DFT-r2SCAN run on an O vacancy with added H and F near the interface of amorphous Al2O3 on amorphous InGaZn4O7, 0.2 Å into the amorphous Al2O3 from interface 1 (remark: one site in one model; a metastable level in HSE06; the same calculation in HSE06 missed its lab check) finished: Fermi level above the amorphous InGaZn₄O₇ VBM at which charge states +1 and 0 have equal formation energy = 0.18 eV
HISS run on N on O's site with added H near the interface of amorphous HfO2 on amorphous InGaZn4O7, 6.7 Å into the amorphous InGaZn4O7 from interface 1 (remark: one site in one model; a metastable level in HSE06; the passivant doesn't stay bonded at the defect; includes a wider rearrangement of the stack; its depth differs with its charge; the same calculation in HSE06 missed its lab check) finished: Fermi level above the amorphous InGaZn₄O₇ VBM at which charge states +3 and +2 have equal formation energy = 2.07 eV, Fermi level above the amorphous InGaZn₄O₇ VBM at which charge states +2 and +1 have equal formation energy = 2.40 eV